Simulation summary

- CdHgSTe in Pmm2, -0.5% biaxial strain in the (001) plane: Stillinger-Weber (force field) E_strained − E_unstrained 0.266 meV atom⁻¹, mean in-plane stress σ∥ (positive = tensile) -0.285 GPa
- TaCo3Li2O8 in R-3m, rhombohedral: GGA-PBEsol volume 10 Å^3/atom
- EuSrGd4O8 in Pmc21: PBE+U net magnetic moment μ 2.5 Bohr magnetons per atom
- KFeGeO4 in P31c: PBE+U volume 17 Å^3/atom
- Fe3CoPt4Ni4 in Pmm2: TPSS near-Fermi-level density of states (DOS, window half-width ≈ 0.4 eV) 0.847 states/eV per atom, spin polarisation in the vicinity of the Fermi level -51.81 %, maximum local spin moment 3.114 μ_B
- ordered PbS0.8Se0.2 in I4/mmm, tetragonal, under 1.5 GPa pressure: MACE-MPA-0 (machine-learned potential) volume 27 Å^3/atom
- Na6PBi in R-3m, rhombohedral, +1.2% biaxial strain parallel to (0001): HSE calculated band-gap energy 0.5 eV
- ScInNP in P3m1, trigonal, +2.25% biaxial strain parallel to (0001): GGA-PBE volume 20 Å^3/atom